DFT results

Calculations on a (001) slab of NdTe (about 10 Å thick, with manganese in place of the outermost neodymium) with r2SCAN meta-GGA yield a spin polarisation near the Fermi level of 61.53 % and a maximum atom-resolved spin moment of 4.605 μ_B.
Calculations on a neutral missing Co atom in Co$_3$IrNb$_2$ (space group P6$_3$/mmc) (supercell size: 36 atoms) with r2SCAN+rVV10 yield a spin polarisation near the Fermi level of -7.65 % and a maximum atom-resolved spin moment of 1.753 μ_B.
With r2SCAN meta-GGA, we obtain for neutral B at an interstitial site in Pd$_8$Co (space group I4/mmm) (supercell size: 27 atoms) (remark: doubtful) a spin polarisation near the Fermi level of -26.95 % and a cell spin magnetic moment of 11.66 μ_B.
Calculations on a neutral Ca vacancy in CaFe2SiP (space group I4mm) (25-atom cell) with HSEsol yield a spin polarisation near the Fermi level of 13.61 % and a maximum atom-resolved spin moment of 2.792 μ_B.
Calculations on inverse Heusler CoMn$_2$Ge (110) (space group F$\bar{4}$3m) (6.0 Å thick layer) with r2SCAN meta-GGA (remark: doubtful: the run may have ended in a false, metastable or unconverged electronic or spin state) yield a spin polarisation near the Fermi level of -13.41 %.
Calculations on an Er atom occupying a Sc lattice site in Pt$_9$NbSc$_2$ (space group P4/mmm) (1/4 substitution) with DFT (PBEsol) yield a spin polarisation near the Fermi level of -36.32 %, a cell spin magnetic moment of 2.81 μ_B and a maximum atom-resolved spin moment of 2.736 μ_B.
Calculations on NiMnYGe$_2$ (100) (space group I$\bar{4}$m2) (6.0 Å thick layer) with DFT (PBEsol) (remark: doubtful) yield a spin polarisation near the Fermi level of -13.33 %.
Calculations on a S atom occupying an O lattice site (5-fold site) in Ru$_2$Ba$_3$KO$_9$ (space group P$\bar{3}$m1) (1/18 substitution) with r2SCAN meta-GGA (remark: not the ground state; doubtful) yield a spin polarisation near the Fermi level of 92.30 % and a cell spin magnetic moment of 10 μ_B.
With TPSS, we obtain for MgCr5Se8 (space group F-43m) a spin polarisation near the Fermi level of 99.82 % and a maximum atom-resolved spin moment of 3.622 μ_B.
Calculations on Co$_5$Rh$_2$ (space group R$\bar{3}$m) with DFT (PBEsol) (remark: doubtful) yield a spin polarisation near the Fermi level of -30.48 %.
With HSE06 hybrid DFT, we obtain for a Zn atom occupying a Fe lattice site (site 2 of 5) in CoFe$_5$ (space group P$\bar{3}$m1) (10% Zn substitution) a spin polarisation near the Fermi level of -56.47 %, a cell spin magnetic moment of 29.78 μ_B and a maximum atom-resolved spin moment of 3.072 μ_B.